Computed values

Crystal & Space group & Case & Functional & Theoretical min. direct gap [eV] \\
\hline
ordered Cd0.2Zn0.8S0.4Se0.6 & R3m & (11-20) surface, 4.0 Å thick film & HSE06 & 3.398 \\